Simulation summary

With r2SCAN + T-matrix and Boltzmann transport, we obtain for a boron interstitial defect (B<sub>i</sub>) in rutile germanium dioxide in P4<sub>2</sub>/mnm, tetragonal (charge +3, no free-carrier scattering, 1e20 defects/cm³) (remark: this method missed its lab check on dopants that give free carriers; the defect's scattering is probably a little low) a lattice thermal conductivity at 300 K (perpendicular to c) of 31.6 W/(m K) and a lattice thermal conductivity at 300 K (along c) of 48.0 W/(m K).
Calculations on tungsten on a lattice site (W<sub>C</sub>) in cubic diamond (carbon) (charge -1, 1 unpaired electron, no free-carrier scattering, 1e20 defects/cm³) with r2SCAN + T-matrix and Boltzmann transport (remark: this method missed its lab check on dopants that give free carriers; leaves out scattering by the defect's spin or reorientation; rough, as its electronic state depends on the k-points; the force constants are rough) yield a lattice thermal conductivity at 300 K (with only the defect's mass change) of 494 W/(m K) and a lattice thermal conductivity at 300 K (with only the defect's force-constant change) of 613 W/(m K).
Calculations on nitrogen-site phosphorus (P<sub>N</sub>) in beta-silicon nitride in P6<sub>3</sub>/m, hexagonal (6h N site, charge -2, P relaxed off the site, no free-carrier scattering, 1e20 defects/cm³, averaged over directions) with r2SCAN + T-matrix and Boltzmann transport (remark: this method missed its lab check on dopants that give free carriers; the defect's scattering is probably a little low; this method makes the pure crystal's conductivity far too high) yield a lattice thermal conductivity at 300 K (with only the defect's force-constant change) of 91.4 W/(m K).
With HSE06 (partly with r2SCAN force constants) + T-matrix and Boltzmann transport, we obtain for F on C's site in 3C-SiC in F-43m (charge +2, 1 unpaired electron, no free-carrier scattering, 1e20 defects/cm³) (remark: the same calculation in r2SCAN missed its lab check on dopants that give free carriers; leaves out scattering by the defect's spin or reorientation; may not be converged in the phonon mesh; from a small supercell, whose images affect the defect strongly; rough, as an atom is too loosely held to be harmonic) a lattice thermal conductivity at 300 K (with only the defect's mass change) of 520 W/(m K).
Calculations on gallium-site platinum (Pt<sub>Ga</sub>) in hexagonal gallium nitride (charge -1, 2 unpaired electrons, no free-carrier scattering, averaged over directions) with PBEsol (partly with r2SCAN force constants) + T-matrix and Boltzmann transport (remark: the same calculation in r2SCAN missed its lab check on dopants that give free carriers; the defect's scattering is probably a little low; leaves out scattering by the defect's spin or reorientation) yield a lattice thermal conductivity at 300 K (1e17 defects/cm³) of 221 W/(m K), a lattice thermal conductivity at 300 K (1e18 defects/cm³) of 203 W/(m K), a lattice thermal conductivity at 300 K (1e19 defects/cm³) of 150 W/(m K) and a lattice thermal conductivity at 300 K (1e20 defects/cm³) of 59.5 W/(m K).
Calculations on indium-site nickel (Ni<sub>In</sub>) in ZB indium phosphide (charge -1, 2 unpaired electrons, no free-carrier scattering, 1e20 defects/cm³) with r2SCAN + T-matrix and Boltzmann transport (remark: this method missed its lab check on dopants that give free carriers; leaves out scattering by the defect's spin or reorientation) yield a lattice thermal conductivity at 300 K (with only the defect's mass change) of 42.4 W/(m K).
With r2SCAN + T-matrix and Boltzmann transport, we obtain for an aluminum interstitial defect (Al<sub>i</sub>) in diamond cubic silicon in Fd-3m, cubic (charge +2, 1 unpaired electron, no free-carrier scattering, 1e20 defects/cm³) (remark: this method missed its lab check on dopants that give free carriers; leaves out scattering by the defect's spin or reorientation) a lattice thermal conductivity at 300 K (with only the defect's force-constant change, as if it had no mass) of 128 W/(m K).
Calculations on oxygen-site phosphorus (P<sub>O</sub>) in bixbyite indium oxide (charge +3, P relaxed off the site, like an interstitial beside a vacancy, no free-carrier scattering) with r2SCAN + T-matrix and Boltzmann transport (remark: this method missed its lab check on dopants that give free carriers; the defect's scattering is probably a little low) yield a lattice thermal conductivity at 300 K (1e17 defects/cm³) of 13.4 W/(m K), a lattice thermal conductivity at 300 K (1e18 defects/cm³) of 13.2 W/(m K), a lattice thermal conductivity at 300 K (1e19 defects/cm³) of 11.8 W/(m K) and a lattice thermal conductivity at 300 K (1e20 defects/cm³) of 7.50 W/(m K).